Simulation summary

dissociation of adsorbed CH3CH(CH3)OH into adsorbed CH3C(CH3)OH and H on F-precovered Ru(0001) (11.8 F atoms per nm²), cell cross-section 1.02 nm^2 by harmonic transition-state theory on RPBE//rev-vdW-DF2 (remark: the barrier may be too high, as the path starts above the reactants' lowest state; the barrier may be too low, as DFT didn't follow the whole path; any barrier to entering the layer is left out; may be too fast, as any rise to the separated fragments isn't counted) -> log10 γ (reaction probability per gas-phase collision with the surface, no blocking by the layer, 300 °C) -13.3